Computed values

Compound  Case  Theory  Remark  Result
N-vacancy defect near the interface between Si4O5N2 and Si(001)  1.0 Å from interface 2 in a-Si4O5N2, coordinated by 3 Si  r²SCAN  one site in one model; the defect moves or rebonds away from this site; the same calculation in HSE06 missed its lab check  effective correlation energy U_eff at charge state 0 0.78 eV
N_O in amorphous In-Ga-Zn-O (In:Ga:Zn = 1:1:2)  O site originally coordinated by two Zn at 1.92 and 1.95 Å and one In at 2.11 Å  HISS  a learned potential made the glass; not checked against measurements, and a related check on crystals missed; a single hole may be bound too weakly; one site in one model; includes a lasting rearrangement of the glass  U_eff -0.28 eV
an O vacancy near the interface of amorphous HfO2 on amorphous InGaZn4O7  2.0 Å into the amorphous InGaZn4O7 from interface 2, at a site bonded to 1 Ga + 1 In + 2 Zn  r²SCAN  one site in one model; the defect moves or rebonds away from this site; includes a wider rearrangement of the stack; not converged with the cell's size; a lower structure may be missing; the same calculation in HSE06 missed its lab check  effective correlation energy U_eff at charge state +1 -1.59 eV
N_O in amorphous In-Ga-Zn-O (In:Ga:Zn = 1:2:1)  O site, d(O–Ga) = 1.95, 1.98 Å, d(O–Zn) = 2.03 Å and d(O–In) = 2.16 Å in the defect-free cell  DD-PBE0  a learned potential made the glass; not checked against measurements, and a related check on crystals missed; a single hole may be bound too weakly; one site in one model  U_eff -1.04 eV
a Si dangling bond (backed by three Si) near the interface of Al-doped HfO2/SiO2 on Si(001)  0.7 Å into the Si from interface 4, the lower (001) face of Si against SiO2  r²SCAN  one site in one model; the same calculation in HSE06 failed its lab check  effective correlation energy U_eff at charge state 0 0.83 eV
amorphous Ga2O3 with one O atom replaced by N  O site, first coordination shell in the undefected structure: 3 Ga at 1.86, 1.86, 1.91 Å  HISS  a learned potential made the glass; not checked against measurements, and a related check on crystals missed; a single hole may be bound too weakly; one site in one model; includes a lasting rearrangement of the glass  U_eff -0.99 eV
O vacancy near the SiO2/Si0.5Ge0.5(001) interface, with Si0.5Ge0.5 strained to Si  2.7 Å from interface 1 in a-SiO2, coordinated by 2 Si  HSE06  one site in one model; not converged with the cell's size; this method missed its lab check  effective correlation energy U_eff at charge state +1 -2.31 eV
N_O in amorphous In-Ga-Zn-O (In:Ga:Zn = 4:1:1)  4-fold O site, pre-defect In–O distances 2.05/2.18/2.26/2.46 Å  DD-PBE0  a learned potential made the glass; not checked against measurements, and a related check on crystals missed; a single hole may be bound too weakly; one site in one model  U_eff 0.37 eV
near-interface Ga dangling bond with three N back-bonds at SiO2 on both polar faces of Al0.25Ga0.75N  0.5 Å inside Al0.25Ga0.75N from interface 1, where its (0001) metal face meets SiO2  HISS  one site in one model; the same calculation in HSE06 failed its lab check on Si and SiC  effective correlation energy U_eff at charge state 0 0.64 eV
C dangling bond (backed by three Si, a C adatom over a second-layer C) near the interface of SiO2 on the polar faces of 4H-SiC  depth 0.4 Å in a-SiO2 from interface 1, on Si-face 4H-SiC (0001)  TASK  one site in one model; the same calculation in HSE06 missed its lab check  effective correlation energy U_eff at charge state 0 0.82 eV
an interstitial O2 molecule in amorphous Ga-Zn oxide (Ga:Zn = 1:1)  at a site beside a void where it rests at charge 0 as a triplet O2 molecule, with O bonded to no metal, and O bonded to Zn at 2.39 Å  DD-PBE0  a learned potential made the glass; not checked against measurements, and a related check on crystals missed; one site in one model  U_eff 0.69 eV
an O vacancy near the interface of Al2O3 on Al0.25Ga0.75N(0001)  4.7 Å into the amorphous Al2O3 from interface 2, the N face, (000-1), of Al0.25Ga0.75N against Al2O3, at a site bonded to 3 Al  HSE06  one site in one model; a lower structure may be missing; this method missed its lab check  effective correlation energy U_eff at charge state +1 0.26 eV
O_i in a-In-Ga-O (In:Ga = 1:1)  at a site where it rests at charge 0 as a peroxide ion, with O bonded to Ga at 1.89 Å, In at 2.21 Å, and O bonded to In at 2.15 Å, Ga at 2.27 Å, In at 2.37 Å  HSE06  a learned potential made the glass; not checked against measurements, and a related check on crystals missed; a single hole may be bound too weakly; one site in one model  U_eff -0.29 eV
oxygen interstitial (O_i) in a-In-Ga-Zn-O with In:Ga:Zn = 1:3:6  at a site where it rests at charge 0 as a peroxide ion, with O bonded to Ga at 2.25 Å, In at 2.27 Å, and O bonded to Ga at 1.92 Å, Zn at 2.03 Å, Zn at 2.27 Å  DD-PBE0  a learned potential made the glass; not checked against measurements, and a related check on crystals missed; a single hole may be bound too weakly; one site in one model  U_eff -0.68 eV
N_O in amorphous In-Ga-Zn-O (In:Ga:Zn = 2:1:1)  O site, original bond lengths 1.98 Å (Zn) and 2.07, 2.15, 2.28 Å (In)  r²SCAN  a learned potential made the glass; not checked against measurements, and a related check on crystals missed; a single hole may be bound too weakly; one site in one model  U_eff -0.49 eV
N on O's site in amorphous In-Zn oxide (In:Zn = 1:1)  at an O site originally bonded to Zn at 1.95 Å, In at 2.05 Å, In at 2.11 Å  HISS  a learned potential made the glass; not checked against measurements, and a related check on crystals missed; a single hole may be bound too weakly; one site in one model  U_eff -0.32 eV
Ge3≡Ge• dangling bond near the HfO2/Ge(001) interface  0.4 Å deep in Ge, interface 1, top HfO2/Ge(001) interface  r²SCAN  one site in one model; a nearby site is lower; a lower state of another sort isn't counted; the same calculation in HSE06 failed its lab check on Si and SiC  effective correlation energy U_eff at charge state 0 0.45 eV
an interstitial O2 molecule in amorphous In-Ga oxide (In:Ga = 3:1)  at a site beside a void where it rests at charge 0 as a triplet O2 molecule, with O bonded to In at 2.64 Å, and O bonded to no metal  HSE06 (relaxed in HSE06)  a learned potential made the glass; not checked against measurements, and a related check on crystals missed; one site in one model  U_eff 0.37 eV
threefold-coordinated Ga atom with one dangling bond and three N neighbours, near the interface between Al2SiO5 and GaN(0001)  depth 0.8 Å in the GaN, Ga-polar (0001) face against Al2SiO5, interface 1  TASK  one site in one model; the same calculation in HSE06 failed its lab check on Si and SiC  effective correlation energy U_eff at charge state 0 0.87 eV
interstitial O in amorphous In-Ga oxide (In:Ga = 1:2)  at a site where it rests at charge 0 as a peroxide ion, with O bonded to Ga at 1.90 Å, Ga at 1.97 Å, and O bonded to In at 2.15 Å, In at 2.26 Å  HSE06 (relaxed in HSE06)  a learned potential made the glass; not checked against measurements, and a related check on crystals missed; one site in one model  U_eff -0.64 eV
H_i near the SiO2/Si(001) interface in model 2  0.1 Å on the Si side of interface 2, coordinated by 2 Si at charge +1 and by 1 Si at charge -1  HSE06  one site in one model; this method missed its lab check  effective correlation energy U_eff at charge state 0 0.55 eV
peroxo species hosting self-trapped holes (charge state +2) in amorphous In-Ga-Zn-O (cation composition 1:4:1)  in a few-Å radius around an O site at the VB edge, original nearest neighbors Ga 1.80 Å, In 2.07 Å, Zn 2.09 Å  r²SCAN  a learned potential made the glass; not checked against measurements, and a related check on crystals missed; a single hole may be bound too weakly; one site in one model; includes a lasting rearrangement of the glass; the holes would rather be in the valence band  U_eff -0.60 eV
interstitial H near the interface of Si0.5Ge0.5 strained to Si(001)  d = 4.2 Å from interface 1 into Si0.5Ge0.5, q = +1: 2 Si neighbours, q = -1: 1 Si neighbours  HSE06  one site in one model; this method missed its lab check  effective correlation energy U_eff at charge state 0 -0.41 eV
Se vacancy near the interface of amorphous HfO2 on monolayer WSe2  1.6 Å into monolayer WSe2 from interface 2, site bonded to 3 W  TASK  one site in one model; the same calculation in HSE06 missed its lab check  effective correlation energy U_eff at charge state -1 0.58 eV